## substitutional Ir on the Ti site 1.0 Å below the Si-terminated C49-TiSi2(021) surface, a < c < b setting
rev-vdW-DF2 results
remark: the real surface would probably be partly covered by its own adatoms
z(Ir) − z(top atoms of clean surface): -1.41 angstrom
off-center displacement of Ir: 0.46 angstrom
shortest Ir–Si distance: 2.38 angstrom
QTAIM charge of Ir: -1.44 e
largest host-lattice atomic displacement u_max: 0.47 angstrom

## niobium(IV) carbide (Fm-3m), iridium impurity atoms dissolved, chemical potentials bounded by the elemental phases or spontaneous vacancy formation, competing compounds not considered
optB86b-vdW on r²SCAN geometries results
remark: the same calculation in r2SCAN missed its lab check; this route is in doubt
activation energy for Nb-vacancy-mediated diffusion at equilibrium under Nb-rich conditions, referenced to the most stable site: 7.44 eV
equilibrium activation energy for diffusion by the C vacancy mechanism, relative to its most stable site (Nb-rich limit): 3.91 eV
equilibrium activation energy for diffusion by the Nb vacancy mechanism, relative to its most stable site (C-rich limit): 7.32 eV
activation energy for C-vacancy-mediated diffusion at equilibrium under C-rich conditions, referenced to the most stable site: 4.28 eV

## zinc blende Ge0.5Si0.5 (F-43m), W dopant on a Ge site (W_Ge), modeled as ordered, q = -2 defects at 1E20/cm³, no phonon scattering by electrons or holes
PBEsol (partly with r²SCAN force constants) + T-matrix and Boltzmann transport results
remark: the same calculation in r2SCAN missed its lab check on dopants that give free carriers; from a small supercell, whose images affect the defect strongly; the real, disordered material conducts heat much less well
LTC at room temperature with the defect modelled solely by its mass difference ΔM: 46.7 W/mK
κL (300 K, defect IFC perturbation only): 54.9 W/mK

## β-Si3N4(10-10) with NH2 and NH coverages of 4.5 and 4.5 nm⁻², band of the bend of NH bonded to two Si (one mode per cell) at the reacting site after the step N-H* + SiMe3(NMe2) → N-SiMe3* + HNMe2, simulation cell of 1.3 nm²
HSE06-D3(BJ) results
remark: such values missed their lab check in r2SCAN+rVV10; the product may have lower forms
harmonic frequency: 1299 cm⁻¹

## wurtzite aluminum nitride, complex of interstitial N and a Sc dopant on an Al site (N_i–Sc_Al), charge +1, spin 1, about Cs symmetry, nucleus: Al with 4 N at 1.86 to 1.94 Å, 4.41 Å from the atom with the most spin
HSE results
aluminum-27 nuclear quadrupole coupling eQV_zz/h: -4.46 MHz
nuclear quadrupole coupling asymmetry η: 0.73
atomic spin population (Voronoi partitioning): 0.003 electrons
s-orbital spin population in the atom's PAW sphere: 0.001 electrons
p contribution to the site's PAW-sphere spin magnetisation: 0.001 electrons
integrated d spin density inside the atomic PAW sphere: 0.001 electrons

## clean Cu(100), reaction N2H4 → NHNH2* + H* (dissociative adsorption), surface supercell of 1.01 nm²
r²SCAN+rVV10 results
Bader charge on the reacting N atom in the transition state: -0.70 e
Bader charge on the reacting H atom in the transition state: -0.04 e

## sublimation Zn2(C6H12NS2)4(s) → Zn2(C6H12NS2)4(g) (C6H12NS2 has SMILES CCN(C(=S)[S-])C(C)C), molecular solid crystallizing in P21/c, primitive cell containing 2 formula units
rev-vdW-DF2 results
remark: this method missed its lab check on differences between like compounds
ZPE(gas) − ZPE(crystal): -1.9 kJ/mol

## SiO2/4H-SiC (polar faces), Si atom (bonded to 3 O at 1.61 to 1.66 Å and 1 Si at 2.41 Å; 1.3 Å from the defect's centre; 3.6 Å into the amorphous SiO2 from the interface at the Si face (0001) of 4H-SiC) at an O vacancy (charge +2; 2.7 Å into the amorphous SiO2 from the interface at the Si face (0001) of 4H-SiC) in a stack
PBEsol ΔSCF on HSE06 geometries results
remark: atoms' shifts narrowly missed their lab check; one small model of the interface; the frozen core made Si's shifts 12% too large in test molecules; includes this model's interface dipole
final-state contribution to the Si 2p core-level shift relative to the mean line inside defect-free 4H-SiC: 1.09 eV

## C (Fd-3m), Na on C's site, charge -2, spin 1/2, about C3v symmetry, nucleus: C with 4 C at 1.52 to 1.54 Å, 3.63 Å from the atom with the most spin, mean of 3 alike
r²SCAN on HSE06 geometries results
remark: in a test radical the isotropic part was over 25% off the all-electron value
isotropic HFCC for ¹³C: 12.1 MHz
axial component b of the carbon-13 hyperfine tensor (A∥ = a + 2b): 1.82 MHz

## monoclinic hafnium dioxide (P21/c), complex of a W dopant on a Hf site and a Sn dopant on a Hf site (W_Hf–Sn_Hf), charge 0, spin 1, about C1 symmetry, nucleus: W with 7 O at 2.02 to 2.19 Å, part of the defect and with the most spin
HSE results
remark: transition-metal guests' couplings missed their lab check; much of the isotropic part may be the PAW potential's error; the PAW potential made test molecules' isotropic parts too large; the orbital term is left out, and may be large; the isotropic part lacks core polarization; in a test radical the isotropic part was over 25% off the all-electron value
¹⁸³W A-tensor principal component with the smallest absolute value: -159 MHz
intermediate-magnitude principal value of A(¹⁸³W): -177 MHz
¹⁸³W principal hyperfine coupling constant of largest magnitude: -197 MHz

## CaF2 (Fm-3m), vacancy of F, net spin 0 μB at charge +1 and 1 μB at charge 0
HSE results
trap level Et − Ev (0/+): 7.66 eV
trap depth Ec − Et (0/+): 1.78 eV

## a-In-Zn-O (cation ratio In:Zn = 2:1), O atom (bonded to 3 In; 3.87 Å from the defect) at interstitial H (charge -1; as H on metal; nearest metals In at 1.8 Å, In at 1.9 Å, In at 3.0 Å, In at 3.4 Å and Zn at 3.7 Å)
LAK on r²SCAN geometries results
remark: such values missed their lab check; a learned potential made the glass; usually not the lowest form at this charge; includes a lasting rearrangement of the glass
¹⁷O quadrupolar coupling constant C_Q: 3.48 MHz

## gas-phase dissociation ZrCl4(NCMe)⁻ (rearranged) → ZrCl4⁻ + MeCN, NCMe: acetonitrile
ωB97M-V//ωB97X-D3(BJ) results
remark: not checked against measurements; the ion may have a lower form
E_diss at 0 K: 0.45 eV

## β-ZrF4(100) with one extra ZrF4 unit, ligand transfer F* + AlCl3 → Cl* + AlFCl2, which hands Cl to the added Zr atom (originally bonded to 6 F), cell area 1.54 nm²
HSE06-D3(BJ)//r²SCAN+rVV10 results
remark: r2SCAN+rVV10 missed its lab check on barriers; a lower path may exist
barrier height measured from the adsorbed state: 0.80 eV
transition-state energy relative to the separated reactants: -1.05 eV
reverse activation barrier relative to the adsorbed products: 0.13 eV
max_(i<j) (Ej − Ei) along the reaction path, including desorption: 1.87 eV

## a 4-atom Au cluster on Si(111), with one CH3 on each top Si atom, lowest form found, unreacted with the surface
rev-vdW-DF2 results
remark: the same calculation in r2SCAN+rVV10 missed its lab check; may include a change of the surface itself; rests on an intact structure that is metastable against reacting with the surface
formation energy per atom relative to the bulk metal: 1.57 eV
cluster binding energy per atom with respect to atoms in vacuum (> 0 if bound): 1.80 eV
dissociation energy into adsorbed 2-atom and 2-atom clusters: 1.17 eV

## clean Ru(0001), band of the skeletal bend at CH bonded to two C, Pt and Ru (mixed with the bend of CH bonded to two C, Pt and Ru; the higher in wavenumber of 2 such; one mode per cell) at the reacting site after the step Pt(MeCp)Me3 → C9H15Pt* + H* (Pt(MeCp)Me3 dissociates at a C-H bond of the ring's methyl), simulation cell of 1.0 nm²
r²SCAN+rVV10 results
remark: such values missed their lab check in r2SCAN+rVV10; the product may have lower forms
harmonic frequency: 886 cm⁻¹

## (01-12) GaF3 at the fivefold site, ligand transfer F* + SiCl4 → Cl* + SiFCl3, which hands Cl to a top Ga atom (originally bonded to 5 F; already with 1 Cl in place of as many F), cell area 2.01 nm²
r²SCAN+rVV10 results
remark: other bonds change too; the ligand ends on another atom
zero-point correction to ΔEr, non-interacting reactants to non-interacting products: 0.01 eV

## the reaction Co(tmeda)Cl2(g) + 3 SiH3N(CH3)2(g) → CoSi2(s) + tmeda(g) + 3 HN(CH3)2(g) + SiCl2(g) + 3 H2(g), tmeda: tetramethylethylenediamine
ωB97M-V with measured sublimation enthalpies and rev-vdW-DF2's formation energy of the solid results
remark: this method missed its lab check
reaction enthalpy at 298 K: 0.50 eV

## Al adatom at the S surface of suspended single-layer Janus 2H-WSSe
r²SCAN+rVV10 results
preferred charge state when the Fermi level lies at the middle of the band gap: 1 e

## a-In-Ga-O (cation ratio In:Ga = 3:1), In atom (bonded to 6 O at 2.15 to 2.64 Å), defect-free, melt-quenched sample 5
LAK on r²SCAN geometries results
remark: such values missed their lab check, which had only other elements; a learned potential made the glass
nuclear quadrupole interaction constant C_Q(¹¹⁵In): 250 MHz

## ordered Mg0.75Cd0.25Te (P-43m), vanadium dopant on a Mg site, ordered alloy, chemical potentials referenced to the elemental phases
rev-vdW-DF2 with HSE06 band edges results
remark: not checked against measurements
formation energy (EF = Eg/2): 2.48 eV
favoured charge state with the Fermi energy at the middle of the band gap: 1 e

## iridium (Fm-3m), brittle cleavage along a (111) sheet of Mn solutes occupying Ir lattice sites, Γ_Mn = 3.91 nm⁻² (1 per 4 primitive 2D cells), cell charge q = 0, cut between atomic planes spaced by 2.22 Å, post-cleavage state with Mn on the geometry-optimized surface
r²SCAN results
WF (of the face with Mn): 5.3 eV

## Ru(EtCp)2 adsorbed on hydroxylated bixbyite In2O3(111), with 3.4 bridging OH per nm², undissociated, 0.56 molecules/nm²
ωB97M-V//r²SCAN+rVV10 results
remark: not checked against measurements
ΔE_ads (negative means binding): -1.28 eV

## Al(CH3)3Cl(a) → Al(CH3)3(a) + Cl(a) on Al-terminated Al3Ta(110) predosed to a coverage of 8.6 C atoms/nm², A = 1.4 nm²
rev-vdW-DF2 results
remark: the layer has a lower arrangement that the search missed; the surface itself rearranges; counts from the reactant's rearranged layer; may include a further rebuilding of the surface
aluminum-chlorine distance in the activated complex (bond being broken): 3.51 angstrom
imaginary frequency of the transition state (magnitude, rigid slab): 42 cm⁻¹
ΔE_ZPE‡ for the forward reaction: -0.05 eV